Simulation summary

Cd₃Mg₃S₄Se₂ (C2/m, #12); PBEsol; energy of formation -0.94 eV per atom
Mo₂CAs (Pmm2, #25); r2SCAN; volume 13.3 Å³ per atom
RbNa2Ag3P2 (R-3m); r2SCAN; shear modulus (Hill average) 16.18 GPa; Young's modulus (Hill average) 41.96 GPa; elastic constant C11 52.29 GPa; elastic constant C12 26.24 GPa; elastic constant C13 23.26 GPa
UV₂ (Fd3̄m, #227); HISS; volume 15.7 Å³ per atom
C₆H₃F₃ (C2/c, #15), pressure: 1 GPa; HSE06+D3; mean electron mass 2.70 electron masses
Cu₂CdSiS₂Te₂ (C2, #5); HSE12; onset of strong absorption (10 per μm) 2.963 eV; reflectance at 589 nm 25.64 %; refractive index at 589 nm 3.046; extinction coefficient at 589 nm 0.117; refractive index at 193 nm 2.232; extinction coefficient at 193 nm 1.867
La₂Al₃LuO₉ (P3m1, #156); HSE06; density 6.252 g/cm³; mean distance to the nearest neighbour 2.101 Å; lattice constant a 3.485 Å; lattice constant c 17.12 Å; mean distance from the Al site to its first shell of neighbours 2.147 Å
KAlTe₂ (P4₂/m, #84), (001) in-plane biaxial strain of +1.5%; SOGGA; hole mass (harmonic mean over directions) 0.855 m_e; energy relative to the unstrained cell 0.692 meV/atom; mean in-plane stress, positive in tension 0.170 GPa
AgGaGeSe4 (I-4); HSE06; mean electron mass 0.19 electron masses
Cu2SO3 (P21/c); HSE06; calculated band gap 3.39 eV
LaFeIrSi₂ (I4̄m2, #119); PBEsol+DMFT; calculated band gap 0.00 eV
Ga7AlSe5S3 (P3m1), +6.75% shear strain between [1-100] and [11-20]; BEEF-vdW; calculated band gap 1.28 eV
YPd5Se (P4/mmm); revTPSS (remark: doubtful); refractive index at 589 nm 2.938; extinction coefficient at 589 nm 3.166
C₇H₃F₂P (P2₁/m, #11); HSE06+D3(BJ) (remark: doubtful: the cell isn't fully relaxed); calculated smallest direct gap 3.692 eV
Cu₄ZrS₄ (I4̄2m, #121); OFR2; calculated smallest direct gap 1.727 eV
Mo₂O₂ICl₇ (P1, #1), (100) in-plane biaxial strain of +1.5%; rev-vdW-DF2 (remark: doubtful); hole mass (harmonic mean over directions) 2.691 m_e